Calculated properties

According to LDA (VWN), Ga2AlZr6N3 in C2/m (remark: doubtful: it includes the strain energy of another functional's geometry) has an energy of mixing from Zr2GaN and Zr2AlN in the R-3m structure of 3.440 meV/atom.